First-principles data

With r2SCAN meta-GGA, we obtain for A15 V3Sb a mass density of 7.73 g/cm^3, a ΔE vs. competing phases of -70 meV atom⁻¹, a cohesive energy Ec of 4.42 eV per atom and an electronic density of states at the Fermi level N(EF) of 0.42 per eV per atom. Calculations on Hf4ZrN4 (space group I4/m) with r2SCAN meta-GGA yield a mass density of 12.24 g/cm^3, a ΔE vs. competing phases of 46 meV atom⁻¹, a cohesive energy Ec of 7.31 eV per atom and an electronic density of states at the Fermi level N(EF) of 0.42 per eV per atom. Calculations on kesterite-type Cu2ZnSiTe4 (temperature: 300, grain: 50) with Boltzmann equation in PBEsol yield a mean κL at room temperature (BTE, PBEsol) of 8.85 W/(m·K), a PBEsol Boltzmann-transport lattice thermal conductivity κl along the lowest-κ direction at room temperature of 8.08 W/(m·K), a PBEsol-BTE phonon thermal conductivity anisotropy factor (maximum/minimum) at room temperature of 1.14, an average phonon linewidth-to-frequency ratio at room temperature from the Boltzmann transport equation with PBEsol of 1.10 %, a relative contribution of phonon coherences to the lattice thermal conductivity at room temperature (BTE, PBEsol) of 0.97 % and a mean phonon thermal conductivity κph at room temperature and 50 nm grain size from the Boltzmann transport equation with PBEsol force constants of 2.96 W/(m·K). With r²SCAN+rVV10, we obtain for KGe3As3 (space group Pnma) an a-axis lattice thermal conductivity at room temperature (r2SCAN, phonon BTE) of 1.26 W/(m·K), a κ_lat,b (300 K, BTE, r2SCAN) of 5.53 W/(m·K), a lattice thermal conductivity along [001] at room temperature obtained by solving the BTE with r2SCAN force constants of 0.42 W/(m·K), a Λ at κ_cum/κL = 0.5 (r2SCAN phonon BTE, 300 K) of 21.6 nm, a directionally averaged lattice thermal conductivity κl at room temperature for a monoisotopic composition (Peierls–Boltzmann equation, r2SCAN) of 2.49 W/(m·K) and a r2SCAN BTE 4ph share of heat-carrying phonon scattering at room temperature of 10.0 %. With r2SCAN meta-GGA, we obtain for VCo (space group Pm-3m) an incompressibility of 210 GPa. With Boltzmann equation in r²SCAN, with In's mass set to 24.3, we obtain for monoclinic indium tantalate (temperature: 300, grain: 20, mass of: In, mass: 24.3) a mean phonon thermal conductivity κph for 20 nm grains at room temperature from the Boltzmann transport equation with r2SCAN force constants and an altered mass for one atomic species of 4.63 W/(m·K). Calculations on BaSn2O3 (space group C2/c) with r²SCAN+rVV10 yield a rigidity modulus of 20 GPa and an elastic modulus of 54 GPa. Calculations on the (20-1) surface of Pt2Bi3Sb (space group P21) with r2SCAN meta-GGA yield an E_surf of 0.76 J/m^2. With r2SCAN meta-GGA, we obtain for ordered Mg0.25Cd0.5Zn0.25Te (space group I-4) an E_f of -0.69 eV per atom. With derived from AMSET without the carriers' screening of phonons (r²SCAN's bands fitted to HSE06's, with spin-orbit coupling), and from the phonons' Boltzmann equation (r²SCAN), we obtain for Ge3P4 (space group I-42m) (temperature: 300) a dimensionless figure of merit at 600 K, optimised over electron concentration, with the phonon thermal conductivity scaled from 300 K of 0.13. Calculations on the (010) surface of GaTiTaO6 (space group Pna21) with r2SCAN meta-GGA yield an ionization potential of 7.73 eV. With the Boltzmann equation for a metal (on r²SCAN's electron-phonon coupling, with PBEsol's spin-orbit correction), we obtain for Zr10NiSnSb4 (space group I422) an electron MFP at room temperature (r²SCAN, incl. SOC correction if any) of 2.9 nm, a resistivity due to phonon scattering at room temperature, calculated with the r2SCAN functional and any correction for spin-orbit interaction of 101.16 micro-ohm cm, a r2SCAN square-wire resistivity ρ (w = 8 nm, T = 300 K, any SOC correction included) of 61.3 micro-ohm cm, a Drude relaxation time at room temperature (r2SCAN, with any spin-orbit correction) of 10.1 fs, a ratio of the largest to the smallest principal resistivity of 3.80 and a ρel-ph (T = 300 K, lowest-resistivity direction) of 51.47 micro-ohm cm. With r²SCAN+rVV10, we obtain for the (311) face of Heusler Co2MnSn a WF of 4.30 eV. Calculations on the (103) face of defect chalcopyrite cadmium gallium selenide with r2SCAN meta-GGA yield an E_surf of 0.50 J/m^2. Calculations on Zr5N2 (space group R-3m) with r2SCAN meta-GGA yield an E_f of -1.12 eV per atom. Calculations on the (010) face of Ba2YCu2CoO7 (space group Ima2) with r2SCAN meta-GGA (remark: perhaps lowered by a distortion) yield an E_surf of 1.02 J/m^2.